Calculated properties

N(CH3)2-covered Mo/N-terminated β-Mo2N(001) surface, surface cell area 1.08 nm² / optB88-vdW//rev-vdW-DF2 (remark: not checked against measurements; at best metastable in rev-vdW-DF2; a forced packing, past saturation) / mean energy of formation per adspecies at a surface density of 7.4 nm⁻², relative to CH4(g), NH3(g) and H2(g) 2.22 eV
molybdenum (111) surface with adsorbed NH2, surface cell area 1.2 nm² / optB88-vdW//rev-vdW-DF2 / average formation energy per adsorbed species at 13.3 per square nanometre, relative to NH3 and H2 in the gas phase -0.74 eV / average formation energy per adsorbed species at 17.5 per square nanometre, relative to NH3 and H2 in the gas phase -0.40 eV
an adlayer of CN on Si-terminated NbSi2(10-12), 1.53 nm² cell / r2SCAN+rVV10//rev-vdW-DF2 (remark: not checked against measurements; the surface itself rearranges; at best metastable in rev-vdW-DF2; may be far too high, as forms that rebuild the surface were set aside) / mean energy of formation per adspecies at a surface density of 13.0 nm⁻², relative to CH4(g), NH3(g) and H2(g) 2.91 eV
adsorbed layer of CN on Al-terminated Al3Ti(110), surface cell area 1.4 nm² / r2SCAN+rVV10//rev-vdW-DF2 (remark: not checked against measurements; the surface itself rearranges; lies above a mixture of thinner and denser layers in rev-vdW-DF2) / mean energy of formation per adspecies at a surface density of 5.7 nm⁻², relative to CH4(g), NH3(g) and H2(g) 2.30 eV
an adlayer of acac on Ir(211), 1.09 nm² cell, acac: acetylacetonate / r2SCAN+rVV10//rev-vdW-DF2 (remark: not checked against measurements) / mean energy of formation per adspecies at a surface density of 0.9 nm⁻², relative to CH4(g), H2O(g) and H2(g) 3.51 eV / mean energy of formation per adspecies at a surface density of 1.8 nm⁻², relative to CH4(g), H2O(g) and H2(g) 3.57 eV / mean energy of formation per adspecies at a surface density of 2.7 nm⁻², relative to CH4(g), H2O(g) and H2(g) 3.94 eV / mean energy of formation per adspecies at a surface density of 3.7 nm⁻², relative to CH4(g), H2O(g) and H2(g) 4.56 eV
an adlayer of ZrCp on Si-terminated ZrSi2(021) (axes c < a < b), 1.53 nm² cell / optB88-vdW//rev-vdW-DF2 (remark: not checked against measurements; lies above a mixture of thinner and denser layers in rev-vdW-DF2) / average formation energy per adsorbate at a coverage of 4.6 nm⁻², relative to bulk Zr and gas-phase CH4 and H2 3.86 eV
tungsten (110) surface with adsorbed (CH3)3CN, surface cell area 1.78 nm² / optB88-vdW//rev-vdW-DF2 (remark: not checked against measurements; the surface itself rearranges; a forced packing, past saturation) / mean energy of formation per adspecies at a surface density of 4.5 nm⁻², relative to CH4(g), NH3(g) and H2(g) 1.62 eV / mean energy of formation per adspecies at a surface density of 5.1 nm⁻², relative to CH4(g), NH3(g) and H2(g) 2.25 eV
adsorbed layer of (CH3)3CN on Al-terminated Al3Ta(110), surface cell area 1.86 nm² / RPBE//rev-vdW-DF2 (remark: not checked against measurements; lies above a mixture of thinner and denser layers in rev-vdW-DF2) / mean energy of formation per adspecies at a surface density of 3.8 nm⁻², relative to CH4(g), NH3(g) and H2(g) 4.28 eV
CN adlayer on the Mo/Si-terminated (110) surface of tetragonal MoSi2, surface cell area 1.25 nm² / RPBE//rev-vdW-DF2 (remark: not checked against measurements; at best metastable in rev-vdW-DF2; a forced packing, past saturation) / mean energy of formation per adspecies at a surface density of 16.8 nm⁻², relative to CH4(g), NH3(g) and H2(g) 5.02 eV
adlayer of RhCp on Rh(111), surface cell area 1.57 nm² / rev-vdW-DF2 (remark: not checked against measurements) / average formation energy per adsorbate at a coverage of 5.7 nm⁻², relative to bulk Rh and gas-phase CH4 and H2 6.00 eV
layer of Si adatoms on the (111) surface of Cu, surface cell area 0.9 nm² / rev-vdW-DF2 / average formation energy per adsorbed species at 1.1 per square nanometre, relative to SiH4 and H2 in the gas phase 0.33 eV / average formation energy per adsorbed species at 13.3 per square nanometre, relative to SiH4 and H2 in the gas phase -0.36 eV / average formation energy per adsorbed species at 14.4 per square nanometre, relative to SiH4 and H2 in the gas phase -0.36 eV
an adlayer of Me-amd on Si-terminated NiSi2(111), 1.54 nm² cell, Me-amd: N,N'-dimethylacetamidinate / RPBE//rev-vdW-DF2 (remark: not checked against measurements) / mean energy of formation per adspecies at a surface density of 0.7 nm⁻², relative to CH4(g), NH3(g) and H2(g) 4.87 eV / mean energy of formation per adspecies at a surface density of 1.3 nm⁻², relative to CH4(g), NH3(g) and H2(g) 4.95 eV / mean energy of formation per adspecies at a surface density of 2.0 nm⁻², relative to CH4(g), NH3(g) and H2(g) 5.19 eV / mean energy of formation per adspecies at a surface density of 2.6 nm⁻², relative to CH4(g), NH3(g) and H2(g) 5.38 eV / mean energy of formation per adspecies at a surface density of 3.3 nm⁻², relative to CH4(g), NH3(g) and H2(g) 5.78 eV / mean energy of formation per adspecies at a surface density of 3.9 nm⁻², relative to CH4(g), NH3(g) and H2(g) 6.14 eV
layer of Cl adatoms on the (0001) surface of Ru, surface cell area 1.02 nm² / optB88-vdW//rev-vdW-DF2 / average formation energy per adsorbate at a coverage of 1.0 nm⁻², relative to gas-phase Cl2 -2.57 eV / average formation energy per adsorbate at a coverage of 2.9 nm⁻², relative to gas-phase Cl2 -2.58 eV / average formation energy per adsorbate at a coverage of 3.9 nm⁻², relative to gas-phase Cl2 -2.59 eV / average formation energy per adsorbate at a coverage of 5.9 nm⁻², relative to gas-phase Cl2 -2.50 eV / average formation energy per adsorbate at a coverage of 6.9 nm⁻², relative to gas-phase Cl2 -2.43 eV / average formation energy per adsorbate at a coverage of 7.9 nm⁻², relative to gas-phase Cl2 -2.31 eV
an adlayer of Cp on N/Ti-terminated TiN(100), 1.34 nm² cell / optB88-vdW//rev-vdW-DF2 (remark: not checked against measurements) / average formation energy per adsorbed species at 0.7 per square nanometre, relative to CH4 and H2 in the gas phase 4.63 eV / average formation energy per adsorbed species at 1.5 per square nanometre, relative to CH4 and H2 in the gas phase 4.61 eV / average formation energy per adsorbed species at 2.2 per square nanometre, relative to CH4 and H2 in the gas phase 4.58 eV / average formation energy per adsorbed species at 3.0 per square nanometre, relative to CH4 and H2 in the gas phase 4.67 eV / average formation energy per adsorbed species at 3.7 per square nanometre, relative to CH4 and H2 in the gas phase 5.13 eV / average formation energy per adsorbed species at 4.5 per square nanometre, relative to CH4 and H2 in the gas phase 5.52 eV
CH3O adsorbed on IrSi(011) with Si termination (axes b < a < c), surface cell area 1.57 nm² / optB88-vdW//rev-vdW-DF2 (remark: not checked against measurements; the surface itself rearranges) / mean energy of formation per adspecies at a surface density of 6.4 nm⁻², relative to CH4(g), H2O(g) and H2(g) -0.10 eV / mean energy of formation per adspecies at a surface density of 7.6 nm⁻², relative to CH4(g), H2O(g) and H2(g) 0.09 eV / mean energy of formation per adspecies at a surface density of 8.9 nm⁻², relative to CH4(g), H2O(g) and H2(g) 0.23 eV / mean energy of formation per adspecies at a surface density of 10.2 nm⁻², relative to CH4(g), H2O(g) and H2(g) 0.38 eV
CHC/δ-Ni2Si(100), Ni-terminated surface (lattice constants c > a > b), surface cell area 1.05 nm² / RPBE//rev-vdW-DF2 (remark: not checked against measurements; the surface itself rearranges) / average formation energy per adsorbed species at 8.6 per square nanometre, relative to CH4 and H2 in the gas phase 4.33 eV
CN on CoAl(110) with mixed Al/Co termination, surface cell area 0.91 nm² / rev-vdW-DF2 (remark: not checked against measurements; the surface itself rearranges; at best metastable in rev-vdW-DF2) / mean energy of formation per adspecies at a surface density of 7.7 nm⁻², relative to CH4(g), NH3(g) and H2(g) 2.05 eV / mean energy of formation per adspecies at a surface density of 9.9 nm⁻², relative to CH4(g), NH3(g) and H2(g) 2.49 eV
cobalt (0001) surface with adsorbed SiCl, surface cell area 0.85 nm² / RPBE//rev-vdW-DF2 (remark: not checked against measurements; at best metastable in rev-vdW-DF2; a forced packing, past saturation) / mean energy of formation per adspecies at a surface density of 11.8 nm⁻², relative to SiH4(g), HCl(g) and H2(g) -0.47 eV / mean energy of formation per adspecies at a surface density of 12.9 nm⁻², relative to SiH4(g), HCl(g) and H2(g) -0.02 eV
O* adlayer on C54-TiSi2(131) (Si/Ti termination, a < b < c), surface cell area 1.11 nm² / optB88-vdW//rev-vdW-DF2 (remark: not checked against measurements; the surface itself rearranges; at best metastable in rev-vdW-DF2; may be far too high, as forms that rebuild the surface were set aside) / average formation energy per adsorbate at a coverage of 16.3 nm⁻², relative to gas-phase O2 -3.99 eV
layer of N adatoms on ScSi(010) with Sc/Si termination (c < a < b setting), surface cell area 1.16 nm² / RPBE//rev-vdW-DF2 (remark: not checked against measurements; lies above a mixture of thinner and denser layers in rev-vdW-DF2) / average formation energy per adsorbate at a coverage of 3.4 nm⁻², relative to gas-phase N2 -0.70 eV / average formation energy per adsorbate at a coverage of 5.2 nm⁻², relative to gas-phase N2 -0.71 eV
Co/Si-terminated CoSi2(110) with an adlayer of O atoms, surface cell area 1.21 nm² / rev-vdW-DF2 (remark: not checked against measurements; the surface itself rearranges) / average formation energy per adsorbate at a coverage of 9.9 nm⁻², relative to gas-phase O2 -3.64 eV
layer of N(CH3)2 adsorbed on the silicon-terminated (210) face of HfSi (indexed with b < c < a), surface cell area 1.07 nm² / rev-vdW-DF2 (remark: not checked against measurements) / mean energy of formation per adspecies at a surface density of 0.9 nm⁻², relative to CH4(g), NH3(g) and H2(g) 0.99 eV / mean energy of formation per adspecies at a surface density of 1.9 nm⁻², relative to CH4(g), NH3(g) and H2(g) 0.96 eV / mean energy of formation per adspecies at a surface density of 2.8 nm⁻², relative to CH4(g), NH3(g) and H2(g) 0.98 eV / mean energy of formation per adspecies at a surface density of 3.7 nm⁻², relative to CH4(g), NH3(g) and H2(g) 0.98 eV / mean energy of formation per adspecies at a surface density of 4.7 nm⁻², relative to CH4(g), NH3(g) and H2(g) 1.08 eV / mean energy of formation per adspecies at a surface density of 5.6 nm⁻², relative to CH4(g), NH3(g) and H2(g) 1.41 eV
adlayer of atomic Si on Ni/Si-terminated NiSi(010) (axes b < a < c), surface cell area 1.16 nm² / r2SCAN+rVV10//rev-vdW-DF2 (remark: not checked against measurements) / average formation energy per adsorbed species at 0.9 per square nanometre, relative to SiH4 and H2 in the gas phase -0.50 eV / average formation energy per adsorbed species at 3.5 per square nanometre, relative to SiH4 and H2 in the gas phase -0.48 eV / average formation energy per adsorbed species at 6.9 per square nanometre, relative to SiH4 and H2 in the gas phase -0.45 eV / average formation energy per adsorbed species at 13.9 per square nanometre, relative to SiH4 and H2 in the gas phase -0.32 eV
NH2 on IrAl(110) with mixed Al/Ir termination, surface cell area 1.02 nm² / r2SCAN+rVV10//rev-vdW-DF2 (remark: not checked against measurements; lies above a mixture of thinner and denser layers in rev-vdW-DF2) / average formation energy per adsorbed species at 9.8 per square nanometre, relative to NH3 and H2 in the gas phase -0.28 eV